{"compound": "a-HfO2-coated MoS2 monolayer", "system": "O dangling bond (backed by two Hf) (charge +1; 1.8 Å into the amorphous HfO2 from the interface; nearest its centre are O at 0.0 Å, O at 1.5 Å and Hf at 2.2 Å) in a stack", "method": "PBEsol on HSE06+D3(BJ) geometries", "remark": "atoms' shifts narrowly missed their lab check; one small model of the interface", "defect-induced initial-state O 1s core-level shift for one atom 3.8 Å from the defect center [eV]": 0.29, "defect-induced initial-state S 2p core-level shift for one atom 3.9 Å from the defect center [eV]": 0.04}
{"compound": "SiO2 on 4H-SiC(11-20)", "system": "O vacancy (charge 0; 4.0 Å into the amorphous SiO2 from the interface; nearest its centre are Si at 1.3 Å, Si at 1.4 Å and O at 2.3 Å) in a stack", "method": "PBEsol on HSE06 geometries", "remark": "atoms' shifts narrowly missed their lab check; one small model of the interface", "defect-induced initial-state O 1s core-level shift for one atom 2.6 Å from the defect center [eV]": 0.02, "average initial-state O 1s BE shift due to the defect for 2 atoms 3.2 Å from its center [eV]": -0.02, "defect-induced initial-state Si 2p core-level shift for one atom 3.2 Å from the defect center [eV]": 0.01, "defect-induced initial-state Si 2p core-level shift for one atom 3.5 Å from the defect center [eV]": 0.01, "average initial-state O 1s BE shift due to the defect for 2 atoms 3.5 Å from its center [eV]": -0.02, "defect-induced initial-state Si 2p core-level shift for one atom 3.8 Å from the defect center [eV]": -0.03}
{"compound": "amorphous HfO2 on amorphous SiO2", "system": "Ti on Hf's site (charge -3; spin moment 1 μB; at the interface; nearest its centre are Ti at 0.0 Å, O at 2.0 Å and O at 2.0 Å) in a stack", "method": "PBEsol on HSE06 geometries", "remark": "atoms' shifts narrowly missed their lab check; one small model of the interface; includes a wider rearrangement of the stack; atoms move off their sites", "defect-induced initial-state O 1s core-level shift for one atom 3.6 Å from the defect center [eV]": -0.70, "defect-induced initial-state O 1s core-level shift for one atom 3.7 Å from the defect center [eV]": -1.02, "defect-induced initial-state Hf 4f core-level shift for one atom 3.7 Å from the defect center [eV]": -0.24}
{"compound": "Si4O5N2 on (001)-oriented Si", "system": "N vacancy (charge +1; 3.0 Å into the amorphous Si4O5N2 from the interface; nearest its centre are O at 0.1 Å, Si at 1.8 Å and Si at 1.8 Å) in a stack", "method": "PBEsol on HSE06 geometries", "remark": "atoms' shifts narrowly missed their lab check; one small model of the interface; atoms move off their sites", "defect-induced initial-state O 1s core-level shift for one atom 3.2 Å from the defect center [eV]": 0.57, "defect-induced initial-state Si 2p core-level shift for one atom 3.2 Å from the defect center [eV]": 0.79, "defect-induced initial-state Si 2p core-level shift for one atom 3.3 Å from the defect center [eV]": 0.65}
{"compound": "SiO2 on (110)-oriented Si", "system": "interstitial H (charge +1; 1.3 Å into the amorphous SiO2 from the interface; nearest its centre are H at 0.0 Å, O at 1.0 Å and O at 1.9 Å) in a stack", "method": "PBEsol on HSE06 geometries", "remark": "atoms' shifts narrowly missed their lab check; one small model of the interface", "defect-induced initial-state O 1s core-level shift for one atom 3.5 Å from the defect center [eV]": 0.44, "initial-state O 1s core-electron binding energy shift (ΔCEBE) induced by the defect on one atom lying 3.6 Å from its centre, the lower in value of 2 classes at that radius [eV]": 0.40, "defect-induced ΔE_B(O 1s) (initial state, one atom 3.6 Å from the defect center, higher of 2 distinct values there) [eV]": 0.48, "defect-induced initial-state Si 2p core-level shift for one atom 3.8 Å from the defect center [eV]": 0.36}
{"compound": "amorphous SiO2 film on amorphous InGaZnO4", "system": "O vacancy with added H (charge +3; 6.3 Å into the amorphous InGaZnO4 from the interface; nearest its centre are H at 0.0 Å, O at 1.0 Å and O at 1.6 Å) in a stack", "method": "PBEsol on HSE06 geometries", "remark": "atoms' shifts narrowly missed their lab check; one small model of the interface; includes a wider rearrangement of the stack; atoms move off their sites; the passivant doesn't stay bonded at the defect", "defect-induced initial-state O 1s core-level shift for one atom 3.2 Å from the defect center [eV]": 0.67, "initial-state O 1s core-electron binding energy shift (ΔCEBE) induced by the defect on one atom lying 3.5 Å from its centre, the lower in value of 2 classes at that radius [eV]": 0.45, "defect-induced ΔE_B(O 1s) (initial state, one atom 3.5 Å from the defect center, higher of 2 distinct values there) [eV]": 0.61, "defect-induced initial-state Zn 2p core-level shift for one atom 3.6 Å from the defect center [eV]": 0.41}
{"compound": "HfO2/SiO2 bilayer on (001) silicon", "system": "O vacancy (charge 0; 1.3 Å into the amorphous SiO2 from the Si/SiO2 interface at the channel's lower face; nearest its centre are Si at 1.5 Å, Si at 1.5 Å and O at 2.5 Å) in a stack", "method": "PBEsol on HSE06 geometries", "remark": "atoms' shifts narrowly missed their lab check; one small model of the interface", "defect-induced initial-state O 1s core-level shift for one atom 3.4 Å from the defect center [eV]": 0.04, "defect-induced initial-state Si 2p core-level shift for one atom 3.4 Å from the defect center [eV]": 0.13, "defect-induced initial-state Si 2p core-level shift for one atom 3.5 Å from the defect center [eV]": 0.11, "defect-induced initial-state Si 2p core-level shift for one atom 3.6 Å from the defect center [eV]": -0.02, "defect-induced initial-state O 1s core-level shift for one atom 3.8 Å from the defect center [eV]": 0.01, "defect-induced initial-state Si 2p core-level shift for one atom 4.0 Å from the defect center [eV]": 0.03}
{"compound": "amorphous HfO2 film on amorphous InGaZnO4", "system": "O vacancy with added 2 F (charge 0; 0.8 Å into the amorphous HfO2 from the interface; nearest its centre are O at 0.8 Å, Hf at 1.8 Å and F at 1.8 Å) in a stack", "method": "PBEsol on HSE06 geometries", "remark": "atoms' shifts narrowly missed their lab check; one small model of the interface; includes a wider rearrangement of the stack; atoms move off their sites", "defect-induced initial-state O 1s core-level shift for one atom 5.4 Å from the defect center [eV]": -0.25}
{"compound": "non-crystalline HfO2 confined between the (001) faces of two TiN electrodes", "system": "Al on Ti's site (0.3 Å outside the electrode's outer plane; nearest its centre are Al at 0.0 Å, O at 1.9 Å and N at 2.0 Å) in a stack", "method": "PBEsol on r2SCAN geometries", "remark": "atoms' shifts narrowly missed their lab check; one small model of the interface; the stack has a lower, rebuilt form", "defect-induced initial-state O 1s core-level shift for one atom 1.9 Å from the defect center [eV]": 0.06, "defect-induced initial-state N 1s core-level shift for one atom 2.0 Å from the defect center [eV]": -0.31, "average initial-state N 1s BE shift due to the defect for 3 atoms 2.1 Å from its center [eV]": -0.25, "defect-induced initial-state N 1s core-level shift for one atom 2.4 Å from the defect center [eV]": -0.31, "average initial-state Ti 2p BE shift due to the defect for 2 atoms 2.9 Å from its center [eV]": 0.04, "defect-induced initial-state Ti 2p core-level shift for one atom 3.0 Å from the defect center [eV]": -0.01}
{"compound": "amorphous Al2O3 layer between (001)-oriented TiN electrodes with an additional 5.2 oxygen atoms per square nanometre", "system": "interstitial H (2.5 Å into the amorphous Al2O3 from the electrode's outer plane; nearest its centre are H at 0.0 Å, O at 1.0 Å and O at 1.5 Å) in a stack", "method": "PBEsol on r2SCAN geometries", "remark": "atoms' shifts narrowly missed their lab check; one small model of the interface; the stack has a lower, rebuilt form", "defect-induced initial-state O 1s core-level shift for one atom 3.0 Å from the defect center [eV]": 0.34, "initial-state O 1s core-electron binding energy shift (ΔCEBE) induced by the defect on one atom lying 3.3 Å from its centre, the lower in value of 2 classes at that radius [eV]": 0.05, "defect-induced ΔE_B(O 1s) (initial state, one atom 3.3 Å from the defect center, higher of 2 distinct values there) [eV]": 0.38, "defect-induced initial-state Ti 2p core-level shift for one atom 3.3 Å from the defect center [eV]": 0.02}
{"compound": "orthorhombic Hf0.5Zr0.5O2 between TiN(111) electrodes with 5.6 more O per nm²", "system": "Al on Hf's site (3.1 Å into the orthorhombic Hf0.5Zr0.5O2 from the electrode's outer plane that the polarization points towards; nearest its centre are Al at 0.0 Å, O at 1.8 Å and O at 1.9 Å) in a stack", "method": "PBEsol on r2SCAN geometries", "remark": "atoms' shifts narrowly missed their lab check; one small model of the interface; the oxide has a head-to-head domain wall", "defect-induced ΔE_B(O 1s) (initial state, one atom 3.7 Å from the defect center, higher of 2 distinct values there) [eV]": 0.06}
{"compound": "amorphous HfO2 on amorphous Al2O3", "system": "O vacancy (charge +2; 0.3 Å into the amorphous Al2O3 from the interface; nearest its centre are O at 0.2 Å, Al at 1.7 Å and Hf at 2.1 Å) in a stack", "method": "PBEsol on HSE06 geometries", "remark": "atoms' shifts narrowly missed their lab check; one small model of the interface; includes a wider rearrangement of the stack; atoms move off their sites; the defect has rebonded away from its first site", "defect-induced initial-state O 1s core-level shift for one atom 2.7 Å from the defect center [eV]": 0.09, "defect-induced initial-state O 1s core-level shift for one atom 2.9 Å from the defect center [eV]": 0.39, "initial-state O 1s core-electron binding energy shift (ΔCEBE) induced by the defect on one atom lying 3.0 Å from its centre, the lower in value of 2 classes at that radius [eV]": -0.20, "defect-induced ΔE_B(O 1s) (initial state, one atom 3.0 Å from the defect center, higher of 2 distinct values there) [eV]": 0.22, "defect-induced initial-state O 1s core-level shift for one atom 3.2 Å from the defect center [eV]": 0.22, "defect-induced O 1s BE shift without final-state effects (one atom 3.3 Å from the defect center, 3rd highest signed value of the 3 site types there) [eV]": 0.09}
{"compound": "amorphous Al2O3 film on amorphous SiO2", "system": "O vacancy (charge 0; 5.9 Å into the amorphous SiO2 from the interface; nearest its centre are Si at 1.4 Å, Si at 1.5 Å and O at 2.4 Å) in a stack", "method": "PBEsol on HSE06 geometries", "remark": "atoms' shifts narrowly missed their lab check; one small model of the interface", "defect-induced initial-state O 1s core-level shift for one atom 4.2 Å from the defect center [eV]": -0.02}
{"compound": "amorphous ZrO2 on amorphous Al2O3", "system": "O vacancy (charge +1; spin moment 1 μB; 3.1 Å into the amorphous ZrO2 from the interface; nearest its centre are Zr at 2.4 Å, Zr at 2.4 Å and O at 2.5 Å) in a stack", "method": "PBEsol on HSE06 geometries", "remark": "atoms' shifts narrowly missed their lab check; one small model of the interface; includes a wider rearrangement of the stack", "initial-state O 1s core-electron binding energy shift (ΔCEBE) induced by the defect on one atom lying 3.7 Å from its centre, the lower in value of 2 classes at that radius [eV]": 0.09, "defect-induced ΔE_B(O 1s) (initial state, one atom 3.7 Å from the defect center, higher of 2 distinct values there) [eV]": 0.24, "defect-induced initial-state Al 2p core-level shift for one atom 3.7 Å from the defect center [eV]": 0.10, "defect-induced initial-state O 1s core-level shift for one atom 3.8 Å from the defect center [eV]": 0.13}
{"compound": "amorphous Al2O3 film on amorphous InGaZnO4", "system": "interstitial H (charge +1; 4.7 Å into the amorphous InGaZnO4 from the interface; nearest its centre are H at 0.0 Å, O at 1.0 Å and O at 1.7 Å) in a stack", "method": "PBEsol on HSE06 geometries", "remark": "atoms' shifts narrowly missed their lab check; one small model of the interface; includes a wider rearrangement of the stack", "defect-induced initial-state O 1s core-level shift for one atom 3.5 Å from the defect center [eV]": 0.39, "defect-induced initial-state Zn 2p core-level shift for one atom 3.5 Å from the defect center [eV]": 0.23, "defect-induced initial-state O 1s core-level shift for one atom 3.6 Å from the defect center [eV]": 0.28, "defect-induced initial-state O 1s core-level shift for one atom 3.8 Å from the defect center [eV]": 0.27}
{"compound": "Al2O3 on Al0.25Ga0.75N(0001)", "system": "O vacancy (charge +1; spin moment 1 μB; 4.8 Å into the amorphous Al2O3 from the interface at the Ga face (0001) of Al0.25Ga0.75N; nearest its centre are O at 1.5 Å, Al at 1.6 Å and Al at 1.9 Å) in a stack", "method": "PBEsol on HSE06 geometries", "remark": "atoms' shifts narrowly missed their lab check; one small model of the interface; the glass has partly ordered; atoms move off their sites", "defect-induced initial-state O 1s core-level shift for one atom 3.2 Å from the defect center [eV]": 0.29, "defect-induced initial-state Al 2p core-level shift for one atom 3.4 Å from the defect center [eV]": 0.33, "defect-induced initial-state O 1s core-level shift for one atom 3.5 Å from the defect center [eV]": 0.47, "defect-induced initial-state O 1s core-level shift for one atom 3.6 Å from the defect center [eV]": 0.04}
{"compound": "SiO2 over Si3N4", "system": "O vacancy (charge +2; 2.7 Å into the amorphous SiO2 from the interface; nearest its centre are O at 2.2 Å, O at 2.2 Å and Si at 2.5 Å) in a stack", "method": "PBEsol on HSE06 geometries", "remark": "atoms' shifts narrowly missed their lab check; one small model of the interface", "defect-induced initial-state O 1s core-level shift for one atom 3.2 Å from the defect center [eV]": 1.67, "initial-state O 1s core-electron binding energy shift (ΔCEBE) induced by the defect on one atom lying 3.4 Å from its centre, the lower in value of 2 classes at that radius [eV]": 1.06, "defect-induced ΔE_B(O 1s) (initial state, one atom 3.4 Å from the defect center, higher of 2 distinct values there) [eV]": 2.66, "defect-induced initial-state Si 2p core-level shift for one atom 3.5 Å from the defect center [eV]": 2.01, "defect-induced initial-state Si 2p core-level shift for one atom 3.6 Å from the defect center [eV]": 2.18, "initial-state O 1s core-electron binding energy shift (ΔCEBE) induced by the defect on one atom lying 3.8 Å from its centre, the lower in value of 2 classes at that radius [eV]": 1.26}
{"compound": "amorphous HfO2 layer between (001)-oriented TaN electrodes with an additional 4.8 oxygen atoms per square nanometre", "system": "O vacancy (2.0 Å into the amorphous HfO2 from the electrode's outer plane; nearest its centre are N at 1.2 Å, O at 1.8 Å and Ta at 2.0 Å) in a stack", "method": "PBEsol on r2SCAN geometries", "remark": "atoms' shifts narrowly missed their lab check; one small model of the interface; the stack has a lower, rebuilt form; includes a wider rearrangement of the stack; atoms move off their sites; a lower structure may be missing", "defect-induced initial-state O 1s core-level shift for one atom 2.8 Å from the defect center [eV]": 0.03, "defect-induced initial-state O 1s core-level shift for one atom 2.9 Å from the defect center [eV]": 0.12, "defect-induced initial-state N 1s core-level shift for one atom 3.1 Å from the defect center [eV]": 0.40, "defect-induced initial-state Ta 4f core-level shift for one atom 3.2 Å from the defect center [eV]": 0.39, "defect-induced initial-state N 1s core-level shift for one atom 3.2 Å from the defect center [eV]": -0.25, "defect-induced initial-state O 1s core-level shift for one atom 3.4 Å from the defect center [eV]": 0.10}
{"compound": "amorphous ZrO2 layer between (001)-oriented TiN electrodes with an additional 5.2 oxygen atoms per square nanometre", "system": "interstitial O (1.9 Å into the amorphous ZrO2 from the electrode's outer plane; nearest its centre are O at 0.0 Å, Ti at 2.0 Å and Ti at 2.0 Å) in a stack", "method": "PBEsol on r2SCAN geometries", "remark": "atoms' shifts narrowly missed their lab check; one small model of the interface; includes a wider rearrangement of the stack", "defect-induced initial-state O 1s core-level shift for one atom 2.6 Å from the defect center [eV]": -0.12, "defect-induced initial-state Zr 3d core-level shift for one atom 2.7 Å from the defect center [eV]": 0.28, "defect-induced initial-state N 1s core-level shift for one atom 2.7 Å from the defect center [eV]": -0.24, "defect-induced initial-state O 1s core-level shift for one atom 2.8 Å from the defect center [eV]": -0.06, "defect-induced initial-state Zr 3d core-level shift for one atom 3.2 Å from the defect center [eV]": -0.62, "initial-state O 1s core-electron binding energy shift (ΔCEBE) induced by the defect on one atom lying 3.2 Å from its centre, the lower in value of 2 classes at that radius [eV]": -0.07}